Calculated properties

Q: What does transition-state theory on HSE06-D3(BJ)//r2SCAN+rVV10 with a CCSD(T) cluster correction give for the etch step (*O)3Si(NH2) + HCl(g) → (*O)2SiCl(NH2) + *OH (HCl breaking the Si-O back bond) on α-cristobalite SiO2(101) with 4.9 single silanols per nm² (1.63 nm² cell) (remark: r2SCAN+rVV10 missed its lab check on barriers; a higher saddle may lie on the way; a proton is already shared or passed in the adsorbed state)?
A: The log10 k (k in s⁻¹, reaction from the adsorbed state, 25 °C) is -19.9, the log10 k (k in s⁻¹, reaction from the adsorbed state, 250 °C) is -5.9 and the log10 k (k in s⁻¹, reaction from the adsorbed state, 600 °C) is 1.7.